DFT results

Within r2SCAN, Pd2CoNiGe2Si2 (Pm) (superlattice, 1/1 stacking) (remark: doubtful: it includes the strain energy of another functional's geometry) is found to have an E_form of -0.32 eV/atom.
Within PBE, Ga3As2Sb (I-4m2) is found to have an E_form of -0.26 eV/atom.
SnGeTeSe (Cm) (superlattice, 4/4 stacking) was studied in LDA, where its E_form equals -0.29 eV/atom.
Cd2Pb2SSeTe2 (P1) (superlattice, 2/2 stacking) was studied in MACE-MPA-0 (machine-learned potential), where its E_form equals -0.44 eV/atom.
Within PET-OMAD-S (machine-learned potential), Y2GaN3 (yttrium gallium nitride) (P-3m1) is found to have an E_form of -1.24 eV/atom.
Within MACE-MPA-0 (machine-learned potential), InAlGaN2Sb (Cm) (superlattice, 2/2 stacking) is found to have an E_form of -0.33 eV/atom.
Within r2SCAN, Al2PAs (R3m) (remark: doubtful: it includes the strain energy of another functional's geometry) is found to have an E_form of -0.68 eV/atom.
KLaHf2O6 (potassium lanthanum hafnium oxide) (Pmm2) was studied in SevenNet-0+D3(BJ) (machine-learned potential), where its E_form equals -3.42 eV/atom.
Within PBEsol, NaAgO (P4/nmm) (1 + 1 superlattice) is found to have an E_form of -0.51 eV/atom.
Within TPSS, SrCo2As2 (I4/mmm) (remark: doubtful: it includes the strain energy of another functional's geometry) is found to have an E_form of -0.59 eV/atom.
Within MACE-MPA-0 (machine-learned potential), La2AlGaO6 (lanthanum aluminum gallium oxide) (P4/mmm) (superlattice, 2/2 stacking) is found to have an E_form of -3.12 eV/atom.
CoNiGe4 (cobalt nickel germanide) (P4/mmm) was studied in PBE, where its E_form equals -0.16 eV/atom.